First-principles data

## Nb₂Al₂SrBaO₁₀ (C2, #5)
HSE results
computed bandgap: 4.72 eV

## CoZr₂Sc, slab model of the (100) surface, thickness: approx. 9 Å, indexing: ordered cell, substitution: Ni for outermost Co
GGA-PBEsol results
computed bandgap: 0.00 eV

## AlZr₃N, slab model of the (110) surface, thickness ≈ 10 Å, Ga substituted for the outermost Al
HISS results
computed bandgap: 0.00 eV

## body-centered cubic Au, (311)-oriented surface, 9.3 Å thick film
HSE results
computed bandgap: 0.00 eV
experiment: bulk Au (Fm-3m): band gap = 0 eV (a metal, no gap)

## Ti3Ir2Zn3 (P-62m)
HSE results
computed bandgap: 0.00 eV

## Ag2CuSnSe4 (I-4), (100) surface, 8.8 Å film
HSE results
computed bandgap: 0.00 eV

## Cu₄Zn (C2/m, #12)
HSE results
computed bandgap: 0.00 eV

## GaZn₃Ca (I4mm, #107), (100)-oriented surface, 6.3 Å thick film
r²SCAN results
computed bandgap: 0.00 eV